DFT results

A neutral Sc interstitial in Y6ScAlN8 [P2/m] (32-atom cell, from the pure elements) was studied in r²SCAN, where its defect formation enthalpy ΔHf equals 0.6 eV.
Neutral H_i in KLuO2 [P63/mmc, #194] (32-atom simulation cell, with respect to the elemental phases) was studied in r²SCAN, where its defect formation enthalpy ΔHf equals 3.0 eV.
Within WC, neutral V_Zn (site 1 of 3) in Ba4PdZn3 [Pmm2, #25] (32-atom simulation cell, with respect to the elemental phases) (remark: doubtful: it includes the strain energy of another functional's geometry) is found to have a defect formation enthalpy ΔHf of 1.1 eV.
Neutral V_Ge in Y8PtGe3Te4 [R-3m, #166] (32-atom simulation cell, with respect to the elemental phases) was studied in optB88-vdW (remark: doubtful: it includes the strain energy of another functional's geometry), where its defect formation enthalpy ΔHf equals 2.7 eV.
Neutral K_i in KAgRuCl6 [P312, #149] (27-atom simulation cell, with respect to the elemental phases) was studied in MACE-MPA-0 (machine-learned potential), where its defect formation enthalpy ΔHf equals -3.1 eV.
Within PET-OMat-S+D3(BJ) (machine-learned potential), a neutral Te vacancy in a sheet of Cu2TeCl6 (36-atom cell, from the pure elements) is found to have a defect formation enthalpy ΔHf of 0.9 eV.
Neutral V_In in ScIr2In [Fm-3m, #225] (32-atom simulation cell, with respect to the elemental phases) was studied in HSE (remark: doubtful: it includes the strain energy of another functional's geometry), where its defect formation enthalpy ΔHf equals 3.9 eV.
Within GGA-PBEsol, neutral H_i in Nb3W5 [Im-3m, #229] (32-atom host supercell, Nb-rich regime) is found to have a defect formation enthalpy ΔHf of 0.1 eV.
A neutral Ge vacancy (7-fold site) in Ru3Ge7 [Im-3m] (40-atom cell, Ge-rich) was studied in BEEF-vdW (remark: doubtful: it includes the strain energy of another functional's geometry), where its defect formation enthalpy ΔHf equals 1.7 eV.
Within r²SCAN, neutral Ga_Mn in Mn2ZnGa [P4/mmm, #123] (32-atom simulation cell, with respect to the elemental phases) is found to have a defect formation enthalpy ΔHf of 0.4 eV.
Within r2SCAN+SOC, a neutral Nb-on-Hf antisite in HfZr3NbN5 [I4mm] (50-atom cell, from the pure elements) (remark: doubtful: it includes the strain energy of another functional's geometry) is found to have a defect formation enthalpy ΔHf of 1.3 eV.
A neutral Mo vacancy (site 3 of 3) in WMo3C4 [Pmn21] (32-atom cell, from the pure elements) was studied in PET-OMat-S (machine-learned potential), where its defect formation enthalpy ΔHf equals 5.9 eV.
A neutral O vacancy in Ru2BiO6 [P-31m] (27-atom cell, from the pure elements) was studied in SevenNet-0 (machine-learned potential), where its defect formation enthalpy ΔHf equals 2.1 eV.
Within r2SCAN+SOC, neutral Ga_i in Sr4Zn3Ga [Pmm2, #25] (32-atom simulation cell, with respect to the elemental phases) (remark: doubtful: it includes the strain energy of another functional's geometry) is found to have a defect formation enthalpy ΔHf of 0.1 eV.
Within r²SCAN, a neutral In vacancy (site 1 of 3) in Y2Sc2In3N7 [R3m] (42-atom cell, from the pure elements) is found to have a defect formation enthalpy ΔHf of 5.8 eV.
A neutral Ag vacancy (6-fold site) in Ca3Ag4Al7 [P-1] (28-atom cell, from the pure elements) was studied in r²SCAN, where its defect formation enthalpy ΔHf equals 1.1 eV.